First-principles data

HSE06 (partly with r2SCAN force constants) + T-matrix and Boltzmann transport gives a nickel-for-gallium substitution in monoclinic gallium(III) oxide (octahedral Ga site, charge +1, no free-carrier scattering, averaged over directions) (remark: the same calculation in r2SCAN missed its lab check on dopants that give free carriers; the defect's scattering is probably a little low; the change in the bonds probably reaches beyond the atoms calculated) a lattice thermal conductivity at 300 K (1e17 defects/cm³) of 16.2 W/(m K), a lattice thermal conductivity at 300 K (1e18 defects/cm³) of 16.2 W/(m K), a lattice thermal conductivity at 300 K (1e19 defects/cm³) of 16.1 W/(m K), a lattice thermal conductivity at 300 K (1e20 defects/cm³) of 15.3 W/(m K) and a lattice thermal conductivity at 300 K (1e21 defects/cm³) of 11.4 W/(m K).
optB88-vdW//rev-vdW-DF2 gives cyclo[C(CH2CH3)(SiCl)CHCHCHCH](ads) on CoSi2(110), Co/Si-terminated (remark: the same calculation in rev-vdW-DF2 missed its lab check) a formation energy (against CH4(g), SiH4(g), HCl(g) and H2(g)) of 4.56 eV.
DLPNO-CCSD(T)/CBS//B3LYP-D4 plus ωB97M-V/SMD solvation gives the aqueous cleavage of the Si-O bond of SiF3-OSi(OH)3 (a cluster model of SiO2) by HF2⁻ (1 further explicit water, etchant at 1 mol/L, associative path) (remark: this method missed its lab check; the change with temperature is unreliable; with so few waters the barrier may be far off) a log10 of the Eyring rate per bond in s⁻¹ (80 °C, 1 mol/L of etchant) of 6.6.
r2SCAN+rVV10 gives a Cl atom (bonded to Mo, and to Pt of the surface; Cl-Mo 2.73 Å, Cl-surface Pt 2.34 Å) of intact adsorbed MoO2Cl2 on bare Pt(111) (coverage 0.94 per nm²) (remark: partly dissociated, with a bond stretched by over 18%) a height above the adsorbate-free surface's top heavy atom of 2.4 Å.
HSE06 ΔSCF on r2SCAN+rVV10 geometries predicts that a surface Hf atom (bonded to 4 O, and to 2 O of the adsorbate; 0.9 Å below the adsorbate-free surface's top heavy atom) beside intact adsorbed RuO4 on clean (001)-oriented monoclinic HfO2 surface (coverage 0.95 per nm²) (remark: its lab check passed, but had no case like this; the surface is metastable, as it has a lower form; a bond of the surface opens; less sure for a transition metal in a compound) has a core-level Hf 4f7/2 binding-energy shift (relative to the substrate's own line) of -0.05 eV.
HSE06 gives a strontium-for-aluminum substitution in AlSb (aluminum antimonide) (with the pure elements as reservoirs) (remark: not converged with the cell's size; not checked against measurements) a formation energy with Fermi level at valence band top (charge +1) of 1.00 eV.
DD-PBE0 on HSE06 geometries predicts that Sn on As's site in zinc-blende GaAs (space group F-43m) (charge 0, spin 1/2, about C1 symmetry, nucleus: As with 4 Ga at 2.45 to 2.48 Å, 3.98 Å from the atom with the most spin) (remark: probably depends on the cell's size; sensitive to the k-mesh; the isotropic part lacks core polarization) has an isotropic ⁷⁵As hyperfine coupling a of 13.7 MHz and an axial ⁷⁵As hyperfine coupling b (A∥ = a + 2b) of 18.9 MHz.
DD-PBE0 on HSE06 geometries predicts that a pair made of a gallium-for-indium substitution and a molybdenum-for-indium substitution in bixbyite indium(III) oxide (charge +1, spin 1, on the In site with 6 O at a mean 2.18 Å and the In site with 6 O at a mean 2.19 Å, about C1 symmetry, nucleus: In with 6 O at 2.13 to 2.27 Å, 3.33 Å from the atom with the most spin) has a quadrupole coupling eQVzz/h of ¹¹⁵In of -120 MHz and a net spin on the atom (in its Voronoi cell) of 0.007 electrons.
r2SCAN+rVV10 predicts that the reaction C=C + HBr → C(Br)-CH of one molecule with one C=C bond in amorphous C96H54 (a-C:H, [H] = 36 at.%) (at one 1.34 Å bond picked as typical, with the attacked C bonded to 1 H and 2 C, and the double bond's other C to 3 C at angles of 113° and 127° to the bond) (remark: barely checked against measurements; the glass is a bond-switching model; probably about 0.2 eV too low, to judge by coupled cluster on molecules; the highest of 2 saddles) has a transition-state energy (relative to the free gas and the empty glass) of 1.58 eV.
PBEsol gives diffusion of Ru along the Rh(111)–TaN(0001) coincidence boundary, with Ta-terminated WC-type TaN (matched at 16:13 surface cells, rotated by 13.9°, TaN strained by 1.5% and 1.5%) (remark: the same calculation in r2SCAN missed its lab check; an idealized interface; not relaxed in its magnetic state) a segregation energy from its most stable site in bulk Rh (negative if bound) of 0.06 eV.
PBEsol predicts that Nb (niobium) (space group #229) (in shear on (112) along [11-1], other stresses relaxed) (remark: not checked against measurements; in r2SCAN an instability sets in before the peak) has an engineering shear strain at the peak stress of 42 %.
r2SCAN+rVV10 with HSE06 band edges gives a potassium interstitial defect in GaSb (gallium antimonide) (with the pure elements as reservoirs) (remark: an unsure finite-size correction; a lower state may be missing; not checked against measurements) a formation energy with Fermi level in mid gap of 1.16 eV and a most stable charge with Fermi level in mid gap of 1 e.
PBEsol on r2SCAN geometries gives a single Ir interstitial in low-density amorphous SiO2 (mean over cells' lowest sites) (remark: not checked against measurements; the glass is a bond-switching model) a transition level above valence band (+2/+1) of 0.62 eV, a transition level above valence band (+1/0) of 1.73 eV and a transition level above valence band (0/-1) of 3.72 eV.
DLPNO-CCSD(T)/CBS//B3LYP-D4 plus ωB97M-V/SMD solvation predicts that the aqueous reaction H6F2O4Si4 (SMILES F[Si]1(F)O[SiH2]O[SiH2]O[SiH2]O1) + H3PO4 → SiF2(OP(O)(OH)2)(OSiH2OSiH2OSiH2OH) (undissociated molecules at 1 mol/L in pure water, no explicit solvent) (remark: checked against only a few measurements) has a Gibbs energy of reaction at 25 °C of 40.0 kJ/mol.
r2SCAN+rVV10 predicts that a single Re adatom on Cu(111) has a distance to the nearest Cu atom (at the easiest hop's saddle) of 2.42 Å, a height above the clean surface's outermost atom (at the easiest hop's saddle) of 1.91 Å, a Bader charge (at the easiest hop's saddle) of 0.15 e and a magnitude of its Hirshfeld spin moment (at the easiest hop's saddle) of 4.01 μB.
r2SCAN+rVV10 predicts that the band of the antisymmetric La-O stretch of O bonded to three La (one mode per cell) on fluorinated hexagonal La2O3(0001), with 15.0 F per nm² (1.2 nm² cell) (remark: not checked against measurements; one of several forms of this termination) has an infrared intensity (per cell, field normal to the surface) of 48 km/mol.
harmonic transition-state theory on rev-vdW-DF2 predicts that the reaction SiClF* → SiF* + Cl* on Si-terminated ZrSi2(021) (axes c < a < b) (remark: this method missed its lab check on barriers; the barrier may be too low, as DFT didn't follow the whole path; the saddle is mainly another motion than the bond's breaking) has a log10 of the forward rate constant in s⁻¹ (200 °C) of 9.7, a log10 of the forward rate constant in s⁻¹ (300 °C) of 10.1, a log10 of the forward rate constant in s⁻¹ (400 °C) of 10.4 and a log10 of the backward rate constant in s⁻¹ (300 °C, per site at unit coverages) of 3.6.
r2SCAN predicts that Ga on Ge's site next to interstitial F in diamond-cubic Ge (space group Fd-3m) (at the measured lattice, charge 0) (remark: such values missed their lab check; one k-point can split like atoms by about 0.3 eV) has an initial-state Ge 2p binding-energy shift from the perfect crystal (one atom 2.5 Å from the defect's centre) of -0.46 eV, an initial-state Ge 2p binding-energy shift from the perfect crystal (one atom 2.7 Å from the defect's centre) of 0.53 eV, an initial-state Ge 2p binding-energy shift from the perfect crystal (mean over 2 atoms 2.8 Å from the defect's centre) of -0.39 eV, an initial-state Ge 2p binding-energy shift from the perfect crystal (mean over 4 atoms 3.8 Å from the defect's centre) of -0.01 eV, an initial-state Ge 2p binding-energy shift from the perfect crystal (one atom 4.0 Å from the defect's centre) of 0.07 eV and an initial-state Ge 2p binding-energy shift from the perfect crystal (one atom 4.3 Å from the defect's centre, the lower in value of 2 sorts there) of -0.16 eV.
r2SCAN gives a Ga atom (bonded to 4 O; 3.03 Å from the defect) at an O vacancy with one H 3.6 Å away (charge -1; as H on metal; the missing O was bonded to 3 In; the metals nearest to the vacant site are Ga at 1.7 Å, In at 1.7 Å, In at 2.3 Å, In at 3.1 Å and In at 3.1 Å) in amorphous mixed oxide of indium, gallium and zinc in the atomic proportions 3:1:1 (remark: such values missed their lab check; a learned potential made the glass; it may ionize in a larger cell; metals trap two of the electrons, and in HSE06 such forms are almost never as stable as charge +1; the sign means little, as η is near 1) a quadrupole coupling C_Q of ⁷¹Ga of -15.2 MHz and a field-gradient asymmetry η of 0.93.
PBEsol gives the band of the bend of OH bonded to In and Zn (the higher in wavenumber of 2 such; one mode per cell) at the reacting site before the step O-H* + AlMe3 → O-AlMe2* + CH4 on amorphous InGaZnO4 with a surface OH density of 6.9 nm⁻² (1.2 nm² cell) (remark: not checked against measurements; one small patch, and a learned potential made the glass) an infrared intensity (per cell, field normal to the surface) of 0.4 km/mol.
r2SCAN on r2SCAN+rVV10 geometries predicts that the reaction Hf-N + H2 → Hf-H + H-N of one molecule with one Hf-N bond in Hf2Si2O5N2 (amorphous) (at one 2.22 Å bond picked as typical, with the attacked Hf bonded to 3 O and 4 N, and the leaving N to 4 Hf at angles of 94°, 112° and 113° to the bond) (remark: the same calculation in r2SCAN+rVV10 missed its lab check on reaction energies; a learned potential made the glass; other bonds change too; the search is unsure in glasses with a metal; the attacked bond doesn't fully break; includes a lasting rearrangement of the glass) has a reaction energy (from the free gas and the empty glass, negative if favourable) of 1.60 eV.
HSE06 on r2SCAN geometries gives an O atom (bonded to 4 In; 2.70 Å from the defect) (the lower in coupling of 2 such) at an O vacancy holding one H (charge -1; as H on metal; the missing O was bonded to 4 In; nearest metals In at 1.8 Å, In at 1.9 Å, In at 2.1 Å, In at 2.8 Å and Ga at 3.7 Å) in amorphous mixed oxide of indium, gallium and zinc in the atomic proportions 5:1:3 (remark: such values missed their lab check; a learned potential made the glass; it may ionize in a larger cell; metals trap two of the electrons, and in HSE06 such forms are almost never as stable as charge +1) a quadrupole coupling C_Q of ¹⁷O of -3.87 MHz.
r2SCAN predicts that BP (boron phosphide) (space group #216) (in tension along [110], other stresses relaxed) (remark: past the first instability in r2SCAN) has a lowest phonon frequency (over a small supercell's wavevectors without the translations, negative if imaginary, at 22.5% tensile strain) of -6.17 THz.
rev-vdW-DF2 gives the band of the symmetric C-H stretch of CH3 bonded to N (5 modes per cell) at the reacting site after the step HfCp(NMe2)3 → Hf(C5H5)(NMe2)2* + NMe2* on pristine Si(100) in the p(2×2) asymmetric-dimer structure (1.2 nm² cell) (remark: not checked against measurements; the product may have lower forms) an infrared intensity (per cell, field normal to the surface) of 78 km/mol.
transition-state theory on HSE06//r2SCAN+rVV10 with r2SCAN+rVV10's prefactor predicts that a lone platinum adatom on monolayer MoSe2 (remark: the same calculation in r2SCAN+rVV10 missed its lab check on barriers) has a rate per path of hopping in the easiest direction (25 °C) of 87 s⁻¹, a rate per path of hopping in the easiest direction (100 °C) of 13000 s⁻¹, a rate per path of hopping in the easiest direction (250 °C) of 3.6e+06 s⁻¹ and a rate per path of hopping in the easiest direction (400 °C) of 8.4e+07 s⁻¹.
harmonic transition-state theory on RPBE//rev-vdW-DF2 predicts that the reaction Al(C2H5)(Cp)* → Al(C2H5)* + (Cp)* on Al-terminated Ni2Al3(10-11) (remark: the saddle has no imaginary mode on a rigid slab) has a log10 of the backward rate constant in s⁻¹ (300 °C, per site at unit coverages) of 6.1.
HSE06 ΔSCF on HSE06+D3(BJ) geometries predicts that a W atom (bonded to 1 F at 2.22 Å and 5 Se at 2.49 to 2.53 Å; bonded to the added F; 3.1 Å into the monolayer WSe2 from the other interface) at a Se vacancy with added 2 F (charge 0; 1.3 Å into the monolayer WSe2 from the interface) in a stack of amorphous HfO2 film on a monolayer of WSe2 (remark: atoms' shifts narrowly missed their lab check; one small model of the interface) has a core-level W 4f binding-energy shift (relative to the same atom without the defect) of 0.51 eV.
transition-state theory on rev-vdW-DF2//r2SCAN+rVV10 gives the ligand transfer F* + AlCl(CH3)2 → Cl* + AlF(CH3)2, which hands Cl to the added Zn atom (originally bonded to 5 F) on ZnF2(110) plus one ZnF2 unit (1.65 nm² cell) (remark: r2SCAN+rVV10 missed its lab check on barriers; a higher saddle may lie on the way; the products lie above the transition state) a log10 of the rate constant of crossing the barrier in s⁻¹ (from the adsorbed state, 150 °C) of 10.2, a log10 of the rate constant of crossing the barrier in s⁻¹ (from the adsorbed state, 250 °C) of 10.8 and a log10 of the rate constant of crossing the barrier in s⁻¹ (from the adsorbed state, 350 °C) of 11.3.
r2SCAN+rVV10 gives the reaction RuCp2 → C10H9Ru* + H* (dissociative adsorption) on bare Ir(111) (1.02 nm² cell) (remark: not checked against measurements) an adsorption energy before reaction (negative if bound) of -0.96 eV, a reaction energy (from the separated reactants to the product) of -1.51 eV and a reaction energy (from the separated reactants to the product, at the best site found) of -1.64 eV.
HSE06 gives O vacancy with 2 added H atoms near the monoclinic HfO2(001)/amorphous SiO2 interface (2.5 Å into the monoclinic HfO2 from interface 1) (remark: one site in one model; not checked against measurements) a binding energy (positive if bound) relative to 2 free H atoms (charge +2 before and after) of 5.73 eV, a binding energy (positive if bound) relative to 2 free H atoms (charge +1 before and after) of 4.90 eV, a binding energy (positive if bound) relative to 2 free H atoms (charge 0 before and after) of 5.48 eV, a binding energy (positive if bound) relative to 2 free H atoms (charge -1 before and after) of 5.29 eV, a binding energy (positive if bound) relative to 2 free H atoms (charge -2 before and after) of 5.68 eV and a binding energy (positive if bound) relative to 2 free H atoms (Fermi level at mid-gap of monoclinic HfO2) of 5.73 eV.
PBEsol ΔSCF on r2SCAN+rVV10 geometries predicts that a Ga atom (bonded to 3 C, and to O of the surface) of intact adsorbed GaEt3 on bare, unpassivated (101) surface of the anatase polymorph of TiO2 (coverage 0.86 per nm²) (remark: its lab check passed, but had no case like this; its calibration, in a metal, may not carry over) has a core-level Ga 2p3/2 binding energy (from the vacuum level of the adsorbate-free surface, calibrated to one measured line) of 1121.14 eV.
optB88-vdW//rev-vdW-DF2 gives Al/Ru-terminated RuAl(110) with adsorbed CH3C(C)CH3 (remark: the same calculation in rev-vdW-DF2 missed its lab check) a formation energy (against CH4(g) and H2(g)) of 2.73 eV.